First-principles data

An Al vacancy in θ-aluminium oxide (No. 12) (Al sublattice position coordinated by 4 O atoms, mean separation 1.77 Å, total spin magnetization 2 μB (charge state -1), 1 μB (charge state -2), metastable state of the -1 defect) was studied in HSE06 (remark: such barriers missed their lab check, and real ones can be far lower), where its Marcus barrier height for hole trapping at the defect with charge -2 equals 0.01 eV. Within RPBE on r2SCAN+rVV10 geometries, a wurtzite AlN(0001) film sandwiched between two Pt(111) electrodes under short-circuit boundary conditions (8 cation planes thick, fcc Pt strained to fit the film, abrupt single-domain model, with 2/3 N added for each outermost cation at its top interface, polarized away from the top interface) (remark: not checked against measurements; an electrode reconstructed) is found to have an out-of-plane E-field in the film (negative if depolarizing) of -1.8 MV/cm. interstitially incorporated Ir in amorphous La<sub>2</sub>Si<sub>2</sub>O<sub>7</sub> (charge state +1, E<sub>F</sub> at midgap, averaged over the lowest-energy site of each cell) was studied in DD-PBE0 on r2SCAN geometries (remark: not checked against measurements; a learned potential made the glass), where its solution energy relative to an isolated Ir atom equals -3.68 eV. a shorted capacitor of monoclinic (P21/c) HfO2 (001) between RuAl(110) electrodes (8 cation planes thick, clamped to the polar phase's lattice, twofold axis a along the polar phase's long axis, CsCl-type RuAl strained to fit the film, abrupt single-domain model) was studied in RPBE on r2SCAN+rVV10 geometries (remark: not checked against measurements), where its strength of the electric field in the film perpendicular to its plane equals 0.3 MV/cm. Diffusion of interstitial Mo in titanium silicocarbide (No. 194) was studied in r²SCAN (remark: not checked against measurements), where its in-plane migration barrier, (001) plane equals 0.54 eV and its solution energy at the highest saddle point, relative to bulk Mo equals 2.64 eV. Within DD-r2SCAN, O on N's site in Si2N2O (Cmc21) (net spin 0 μB at charge -1 and 1 μB at charge -2, in a metastable form at charge -1) (remark: one charge is never the lowest (negative U); from an extrapolated curve; such barriers missed their lab check, and real ones can be far lower) is found to have a ΔE<sub>b</sub> for e⁻ capture (Marcus), initial charge state -1 of 0.11 eV. Within HSE06, K on the Ga site in luzonite Ga<sub>0.75</sub>Al<sub>0.25</sub>As (No. 215) (atomically ordered alloy, each species in equilibrium with its pure elemental phase) (remark: not checked against measurements) is found to have a defect formation energy at mid-gap of 3.47 eV, a q minimizing the formation energy E<sub>f</sub>(q) at E<sub>F</sub> = E<sub>g</sub>/2 above the VBM of -2 e, a defect formation energy at the valence band maximum (q = +1) of 3.46 eV, a defect formation energy at the valence band maximum (q = 0) of 3.74 eV, a defect formation energy at the valence band maximum (q = -1) of 4.37 eV and a defect formation energy at the valence band maximum (q = -2) of 5.14 eV. SnO<sub>2</sub> (P42/mnm) with a substitutional selenium concentration of 1.1×10²¹ cm⁻³ (4.17% of the tin positions) (neutral dopants arranged periodically, fixed undoped r2SCAN cell, without spin-orbit interaction) was studied in HSE06 on r2SCAN geometries (remark: not checked against measurements), where its ΔE<sub>V</sub> on doping (host-core aligned) equals 0.006 eV, its spectral weight retained by the valence band edge equals 100 % and its VBM weight on Se equals 0.0 %. an O vacancy near the interface of SiO2 on the polar faces of Al0.25Ga0.75N (4.1 Å into the amorphous SiO2 from interface 2, the N face, (000-1), of Al0.25Ga0.75N against SiO2, at a site bonded to 2 Si) was studied in HISS (remark: one site in one model; a metastable level in HSE06; the same calculation in HSE06 missed its lab check), where its defect transition level (+2/+1) above E<sub>V</sub> of Al<sub>0.25</sub>Ga<sub>0.75</sub>N equals 1.69 eV and its defect transition level (+1/0) above E<sub>V</sub> of Al<sub>0.25</sub>Ga<sub>0.75</sub>N equals 1.47 eV. The bound Ar–vacancy pair, with the vacancy on the Co site, in cobalt monoaluminide (No. 221) was studied in r2SCAN+rVV10 on rescaled r2SCAN geometries (remark: not checked against measurements; run without spin, though r2SCAN would give the crystal moments; the small cell strains the interstitial, raising its energy), where its log10 of the vacancy concentration per host atom required to trap 50% of the Ar at 100 °C equals -72.4, its log10 of the vacancy concentration per host atom required to trap 50% of the Ar at 400 °C equals -40.1 and its log10 of the vacancy concentration per host atom required to trap 50% of the Ar at 800 °C equals -25.1. SiCl<sub>2</sub>N(C(CH<sub>3</sub>)(NCH<sub>3</sub>))(CH<sub>3</sub>)* → Me-amd* + SiCl<sub>2</sub>* on the Co/Si-terminated CoSi<sub>2</sub>(110) surface (Me-amd: N,N'-dimethylacetamidinate) was studied in rev-vdW-DF2, where its TS N···Si distance (bond cleavage) equals 2.43 Å, its magnitude of the TS imaginary frequency with the slab atoms held fixed equals 130 1/cm, its q<sub>Bader</sub>(ads) at the TS equals -0.42 e and its ΔZPE‡ (forward) equals -0.01 eV. Within r2SCAN+rVV10, fluorinated MgO(111) with 13.1 bridging F per nm² and 8.7 adsorbed HF per nm² (0.92 nm² surface cell) (remark: a rebuilt layer, which a real surface needn't reach) is found to have a shift of the vacuum level from the unmodified surface, relative to the potential deep in the slab of -1.39 eV. Within LAK on r2SCAN geometries, an O atom (bonded to 1 Ga and 3 Zn; 3.86 Å from the defect) at an O vacancy (charge 0; the missing O was bonded to 1 Ga and 3 Zn; nearest metals Zn at 1.4 Å, Zn at 1.8 Å, Zn at 1.8 Å, Ga at 3.2 Å and Zn at 3.2 Å) in amorphous GaZnO_x (Ga/Zn = 1/2) (remark: such values missed their lab check; a learned potential made the glass; includes a lasting rearrangement of the glass) is found to have a ¹⁷O quadrupole coupling C_Q (eQV_zz/h) of 1.20 MHz. Within ωB97M-V/C-PCM//B3LYP-D4, the aqueous cleavage of the Si-N bond of Si(OH)3-N(CH3)SiH3 (a cluster model of SiCN) by H3PO4 (3 further explicit waters, etchant at 1 mol/L, associative path) (remark: this method missed its lab check; the change with temperature is unreliable; ωB97M-V's Si-N barriers are far below those from measured etch rates) is found to have a per-bond log10 TST rate (rate in s⁻¹) for 1 M etchant at T = 80 °C of 6.8 and a per-bond log10 TST rate (rate in s⁻¹) for 1 M etchant at T = 160 °C of 5.8. Within r²SCAN, an O atom (bonded to 2 Ga and 1 Zn; 3.09 Å from the defect) at an O vacancy with one H 2.2 Å away (charge -1; as H on metal; the missing O was bonded to 2 Ga and 1 Zn; the metals nearest to the vacant site are Ga at 1.6 Å, Ga at 1.6 Å, Zn at 2.1 Å, Ga at 3.2 Å and Zn at 3.4 Å) in melt-quenched amorphous InGaZnO<sub>4</sub> (quench rate 3 K/ps) (remark: not checked against measurements; a learned potential made the glass; metals trap two of the electrons, and in HSE06 such forms are almost never as stable as charge +1; without the cell's charged background, about 0.2 eV higher per unit of positive charge; with the core hole its sign may differ) is found to have an initial-state ΔBE(O 1s) vs. the O mean in the defect-free film of 0.06 eV and a ΔE<sub>B</sub>(O 1s, initial state) with respect to the same site in the defect-free cell of 0.04 eV. Cleavage through a sheet of As on Si sites in the (111) plane of Si (Fd-3m) (7.8 As per nm² or 1 per primitive cell of the plane, neutral cell, cut between atomic planes 2.36 Å apart) was studied in PBEsol on rescaled r2SCAN geometries (remark: not checked against measurements; the guests' form in the crystal is probably only metastable), where its E<sub>seg</sub> per As atom (bulk → relaxed cleavage surface, negative values weaken cohesion) equals -1.87 eV, its change in relaxed work of separation ΔW<sub>sep</sub>/W<sub>sep</sub>,0 relative to the pure crystal equals -71.9 % and its relaxed work of separation W<sub>sep</sub> (both surfaces combined) equals 0.916 J m-2. La on Hf's site next to a vacancy of O in HfZrO4 (Pc) (polar orthorhombic phase, Hf and Zr in alternate (001) planes, charge 0, spin 1/2, on the O site with 2 Hf and 1 Zr at a mean 2.11 Å, about C1 symmetry, nucleus: O with 2 Hf at 2.08 to 2.33 Å and 2 Zr at 2.17 to 2.23 Å, 2.23 Å from the atom with the most spin) was studied in DD-PBE0 on HSE06 geometries, where its a<sub>iso</sub>(¹⁷O) equals -13.9 MHz, its ¹⁷O anisotropic hfi parameter (A∥ − a)/2 equals -4.85 MHz and its N↑ − N↓ in the atom's Voronoi cell equals 0.078 electrons. Within HSE06 on r2SCAN geometries, a Ga atom (neighbours O at 1.85, 1.88 and 1.88 Å; H at 1.66 Å; nearest metal Ga at 2.97 Å; 1.66 Å from the defect) at an O vacancy holding two H (charge 0; as two H on metals; the missing O was bonded to 3 Ga; nearest metals Ga at 1.8 Å, Ga at 1.9 Å, Ga at 2.0 Å, Ga at 2.8 Å and Ga at 3.2 Å) in Ga<sub>2</sub>O<sub>3</sub> in the amorphous state (remark: such values missed their lab check; a learned potential made the glass) is found to have a quadrupole interaction constant C_Q of the ⁷¹Ga nucleus of -14.1 MHz and a quadrupolar asymmetry parameter η<sub>Q</sub> of 0.64. Mg on Hf's site next to W on Hf's site in monoclinic HfO2 (P21/c) (charge 0, atom: O with 1 W at 1.82 Å, 1 Hf at 2.16 Å and 1 Mg at 2.38 Å, 1.8 Å from the defect) was studied in r2SCAN ΔSCF (remark: such values missed their lab check), where its ΔE<sub>B</sub>(O 1s) relative to the same site in the perfect lattice equals 0.65 eV, its O 1s core-level binding energy shift relative to the average over O sites in the perfect crystal equals 0.41 eV, its O 1s initial-state CLS vs. the equivalent site in defect-free bulk equals 1.09 eV and its final-state relaxation contribution to the O 1s BE shift from the perfect-lattice value at the same site equals -0.44 eV. a zero-bias junction of FE ZrO<sub>2</sub>(001) (Pca2_1) with Ti-terminated TiN(111) on both sides (8 cation planes thick, rock-salt TiN strained to fit the film, abrupt single-domain model, polarization counted from cubic fluorite, with 1/2 O removed and 1/2 N added for each outermost cation at its top interface, polarized toward the top interface) was studied in LDA on r2SCAN+rVV10 geometries (remark: not checked against measurements; includes any change in the interface's reconstruction), where its energy change from the stoichiometric interface (relative to O2 and N2 at 0 K, uncorrected) equals 1.77 eV per O replaced. hydrogen interstitial (H_i) in amorphous SnO<sub>2</sub> (simulation cell of 156 atoms, sample ID 6, Fermi level at the conduction band bottom, energies vs. ½H<sub>2</sub>) was studied in HSE06 (relaxed in HSE06) (remark: a learned potential made the glass; the activation energy is too high, to judge by measurements on In-Ga-Zn oxides), where its E<sub>form</sub>,min + E<sub>mig</sub> (long-range), charge +1 equals -0.52 eV. Within HSE06 ΔSCF, a Si atom (bonded to 1 O at 1.66 Å and 3 Si at 2.34 to 2.39 Å; 2.4 Å from the defect's centre; 3.5 Å into the Si from the interface) at a Si vacancy (charge +2; 2.1 Å into the Si from the interface) in a stack of SiO<sub>2</sub> on Si(001), 1.5% biaxial tensile strain (remark: atoms' shifts narrowly missed their lab check; one small model of the interface; atoms move off their sites; the frozen core made Si's shifts 12% too large in test molecules) is found to have a change in the same atom's Si 2p binding energy on introducing the defect of 1.70 eV. Within r2SCAN+rVV10, a gain peak (mostly the antisymmetric C-H stretch of CH3 bonded to N; the higher in wavenumber of 2 such) in the infrared difference spectrum (after less before, reacting groups only, field normal to the surface, 20 cm-1 line width) of the step Hf(NMe2)4 → Hf(NMe2)3* + NMe2* on Ru(0001) surface with a (2×2) overlayer of O in hcp hollows at 0.25 ML coverage (cell area 1.0 nm²) (remark: such values missed their lab check in r2SCAN+rVV10; the product may have lower forms) is found to have an ω<sub>harm</sub> of 3076 1/cm. c-Si (Fd-3m) at a substitutional Ti doping level of 7.7×10²⁰ cm⁻³ (atomic fraction 1.56%) (neutral dopants in a periodic supercell, undoped r2SCAN lattice parameters) was studied in r²SCAN (remark: not checked against measurements), where its theoretical change in E<sub>g</sub> due only to the lattice strain from the dopants equals 0.013 eV.